Calculated properties

At the MACE-MPA-0+D3(BJ) (machine-learned potential) level, ordered GaSe0.75S0.25 [P63mc, No. 186] (-1.2% uniaxial strain along [1-100]) shows a volume of 23.9 Å³/atom.

According to DFT-PBEsol, MoWSi3C5 [R3m, No. 160] (-3% biaxial strain in the (0001) plane) has a volume of 10.8 Å³/atom.

At the PET-MAD-S 1.6 (machine-learned potential) level, YInS2 (yttrium indium sulfide) [R-3m, No. 166] shows a volume of 25.8 Å³/atom.

At the WC level, Na2ZnSnSe4 (sodium zinc tin selenide) [I-42m, No. 121] shows a volume of 23.3 Å³/atom.

According to DFT-r2SCAN, W2CoAl3 [R-3m] has a volume of 13.5 Å³/atom.

According to DFT-r2SCAN, SrCoCu4 [P-6m2] has a volume of 15.6 Å³/atom.

According to rVV10, CaH2Se2 [P-3m1, No. 164] has a volume of 22.0 Å³/atom.

According to PET-OMat-S (machine-learned potential), PbHg5S6 (lead mercury sulfide) [P3m1, No. 156] has a volume of 28.4 Å³/atom.

At the MACE-MPA-0+D3(BJ) (machine-learned potential) level, Cd2Zn2SSeTe2 [Amm2, No. 38] (-1.6% biaxial strain in the (001) plane) shows a volume of 27.3 Å³/atom.

At the MACE-MPA-0 (machine-learned potential) level, TaNb2Ru8Co intermetallic [Cm, No. 8] (-0.5% biaxial strain in the (001) plane) shows a volume of 14.6 Å³/atom.

At the DFT-PBEsol level, Ti4VIn3 intermetallic [I4/mmm, No. 139] (+1% uniaxial strain along [100]) shows a volume of 17.5 Å³/atom.

According to DFT-r2SCAN, Ba2HfSe4 (barium hafnium selenide) [I4/mmm, No. 139] has a volume of 31.1 Å³/atom.

At the DFT-PBEsol level, Zr4HfMoN6 (zirconium hafnium molybdenum nitride) [C2/m, No. 12] shows a volume of 13.1 Å³/atom.

According to PET-OMat-S (machine-learned potential), GaSc4C2Sb [P-6m2, No. 187] has a volume of 17.8 Å³/atom.

According to DFT-HSE06, Nb7Ru intermetallic [Im-3m, No. 229] has a volume of 17.1 Å³/atom.

According to r2SCAN+rVV10, CrCa2O3Cl [P4/nmm, No. 129] has a volume of 14.0 Å³/atom.